DFT results

## PX-phase lead titanate, (001) surface, PbTiO3-terminated, with PbTiO3 beneath, from the bulk band edges
HSE results
electron affinity: 2.7 eV

## C12H12Cl4Cu2N6 (C2/c), (001) surface, ending in H over CH, H (out of CuH), C (out of C2H), C, Cl, N, C (out of CCl), CH (out of C2H), Cu (out of CuH), C and NH2Cl, from the bulk band edges
r²SCAN+rVV10 results
electron affinity: 3.9 eV

## Ca5Sb2As2 (#64), (100) surface, As-terminated, with 2 Ca beneath, from the bulk band edges
r²SCAN+rVV10 results
electron affinity: 4.1 eV

## MoVGa2O6 (#15), (110) surface, O-terminated, with V beneath, from the bulk band edges
r²SCAN+U results
electron affinity: 4.1 eV

## ordered GaAs0.875P0.125 (#216), (110) surface, Ga4As3P-terminated, with Ga4As4 beneath, from the bulk band edges
r²SCAN results
electron affinity: 4.0 eV

## La2OC2N4 (#15), (20-1) surface, La-terminated, with N beneath, from the bulk band edges
r²SCAN results
electron affinity: 1.1 eV

## NbTaLi2O6 (#146), (11-20) surface, O-terminated, with O and O beneath, from the bulk band edges
r²SCAN results
electron affinity: 4.3 eV

## Au2CuF8 (#14), (001) surface, terminated by half a plane of Au2F6, with F beneath, from the bulk band edges
HSE results
electron affinity: 6.1 eV